{"formula": "InGaZnO₄ in a low-density amorphous state at 5.24 g/cm³", "case": "O atom (bonded to 3 In; 3.16 Å from the defect) at interstitial H (charge -1; as H on metal; nearest metals Zn at 1.6 Å, Zn at 2.6 Å, Ga at 2.7 Å, Zn at 3.1 Å and In at 3.1 Å)", "xc": "DFT-r2SCAN", "remark": "such values missed their lab check; a learned potential made the glass; usually not the lowest form at this charge", "quadrupole coupling C_Q of ¹⁷O [MHz]": 4.85, "field-gradient asymmetry η": 0.52}